| Crystal | Symmetry | Method | σ_abs/V for a small spherical nanoparticle in water at λ = 400–700 nm [μm²/μm³] | σ_abs/V for a small spherical nanoparticle in water at λ = 700–1350 nm [μm²/μm³] |
|---|---|---|---|---|
| tetragonal Al₃Ba₂Zn₅ | P-4m2 | r2SCAN | 17 | 5.7 |
| Pd4Au3Al2 | C2/m | r2SCAN | 24 | 4.8 |
| hexagonal Cu₉LaMg₂ | P6₃/mmc | r2SCAN | 22 | 2.7 |
| orthorhombic MoNbTi₂ | Cmcm | r2SCAN | 13 | 3.6 |